Task: estimate the HSE06 result for CdBe4Te5 (#82).
Answer: calculated band-gap energy 2.85 eV